DFT results

formula  symmetry  case  functional  remark  result
MgIr2  P63/mmc  r2SCAN structure  LAK  -  product ρλ of resistivity and mean free path (constant mean free path, along a) 10.9 ×10⁻¹⁶ Ω m²; product ρλ of resistivity and mean free path (constant mean free path, along c) 11.4 ×10⁻¹⁶ Ω m²; product ρλ of resistivity and mean free path (constant mean free path, from the conductivity's mean over directions) 11.0 ×10⁻¹⁶ Ω m²
rutile TiO2 with 1 Hf for Ti in 16 formula units  -  stress-free, space group Fmm2, the ideal rutile cell's axes a ≤ b, single domain at 0 K and fixed strain  GGA-PBEsol  the same calculation in r2SCAN+rVV10 missed its lab check; a very soft mode makes the permittivity uncertain along one axis; functionals disagree over twofold along one direction; functionals disagree on whether it's polar; the cell is polar, so this may be a frozen ferroelectric's response; undoped rutile TiO2 comes out much too soft  lowest principal static permittivity 530; middle principal static permittivity 570; highest principal static permittivity 930
clean Mo(110) surface  -  MoCl5 adsorbed on a full inhibitor layer of benzaldehyde (bound by benzaldehyde → C7H5O* + ½ H2; 2.0 per nm²), 1.54 nm² cell, gas at 10 Pa  transition-state theory on optB88-vdW//r²SCAN+rVV10  not checked against measurements; with estimated vibrations  log10 of the equilibrium fractional coverage by the intact molecule, ignoring reactions (400 °C) 0.0
gas-phase reaction Al(tBu)3 + NH3 → Al(tBu)2(NH2) + isobutane  -  -  transition-state theory on ωB97M-V//PBE0-D3(BJ)  not checked against measurements; the barrier from the reactants' complex may be much higher  log10 of the rate per molecule in s⁻¹ under 100 Pa of the co-reactant (200 °C) 1.0; log10 of the rate per molecule in s⁻¹ under 100 Pa of the co-reactant (300 °C) 1.3; log10 of the rate per molecule in s⁻¹ under 100 Pa of the co-reactant (400 °C) 1.5
RuH(PF3)4(ads) → RuH(PF3)3(ads) + PF3(ads) on RuAl(100) with Al termination  -  -  harmonic transition-state theory on rev-vdW-DF2  this method missed its lab check on barriers; an adsorbate has partly split  log10 of the backward rate constant in s⁻¹ (300 °C, per site at unit coverages) -15.0
elementary step SiFI2* + * → SiI2* + F* on C54-TiSi2(111) with Si termination  -  -  optB88-vdW//rev-vdW-DF2  not checked against measurements  reaction energy (each species adsorbed separately) 0.26 eV
a-SiO2, surface OH number density = 4.1 per nm²  -  etch step (*O)2SiF(OH) + HF(g) + HF(g) → (*O)2SiF2 + HF(g) + H2O(g) (HF replacing OH, with a second HF as the proton's relay), at a site where one Si atom starts bonded to F at 1.59, O at 1.59, O at 1.61, O at 1.63 Å, 1.45 nm² cell  transition-state theory on r²SCAN+rVV10  this method missed its lab check on barriers; one patch of a glass that a learned potential made; one site of one small amorphous model; the products lie above the transition state; the reference surface relaxed to a lower form; the surface is metastable, as it has a lower form  log10 of the rate constant of crossing the barrier in s⁻¹ (from the adsorbed state, 25 °C) 2.2; log10 of the rate constant of crossing the barrier in s⁻¹ (from the adsorbed state, 250 °C) 6.2; log10 of the rate constant of crossing the barrier in s⁻¹ (from the adsorbed state, 600 °C) 8.4
single Sn atom on unsupported 1H-phase TaS2 monolayer with one substitutional O at an upper-face S site  -  -  rev-vdW-DF2  the same calculation in r2SCAN+rVV10 missed its lab check  binding energy (at its deepest site, against the free atom, positive if bound) 3.91 eV; energy relative to the free atom (at the transition state for passing through) 1.62 eV; energy relative to bulk Sn (at its deepest site) -0.62 eV; energy relative to bulk Sn (at the transition state for passing through) 4.91 eV; energy relative to an adatom on the pristine sheet (at its deepest site) -0.03 eV; energy relative to an adatom on the pristine sheet (at the transition state for passing through) 5.50 eV
free-standing (100) slab of polar orthorhombic (Pca21) HfO2 with 8 cation layers  -  polar axis c, with 2 H2O taken up on each face per 25 Å² cell  HSE06 on r²SCAN+rVV10 geometries  not checked against measurements  energy relative to the bulk monoclinic (P21/c) phase and free H2O at 0 K 76.1 meV per cation; energy of the crystal that it was cut from relative to the bulk monoclinic (P21/c) phase 72.4 meV per cation
Pca21-phase ZrO2 in which Ge fills adjacent cation planes normal to b in turn, on 6.25% of the cation sites  -  stress-free, Zr30Ge2O64 cell  HSE06 on r²SCAN+rVV10 geometries  not checked against measurements  calculated band gap (counting any defect levels) 5.5 eV
Cu adatom on Ir(111)  -  -  GGA-PBEsol  the same calculation in r2SCAN+rVV10 missed its lab check on barriers  hopping diffusion barrier in the easiest direction 0.160 eV
isolated neutral Ni–Cu atom pair  -  lowest electronic state found, spin-unrestricted  scalar-relativistic Hartree-Fock  unlike r2SCAN's  net number of unpaired spins (1.6 Å apart) 3; net number of unpaired spins (1.8 Å apart) 3; net number of unpaired spins (2 Å apart) 3